Crystal	Space group	Theory	ΔHf [eV per atom]
Ta2Ni9Ag	P4/mmm	DFT-r2SCAN	-0.2